Calculated properties

We ran rev-vdW-DF2 on solid Mn(C11H12N)(CO)3 (molecular crystal, space group P-1, 2 formula units per primitive cell) (remark: this method missed its lab check on differences between like compounds; this functional's sublimation energies depend on the pseudopotentials) and found that its static sublimation energy (no vibrations) is 116.7 kJ/mol, its sublimation enthalpy at 298 K is 111.6 kJ/mol, its energy to separate the crystal into unrelaxed molecules is 118.7 kJ/mol and its energy change of a free molecule on relaxing from its shape in the crystal is -2.0 kJ/mol.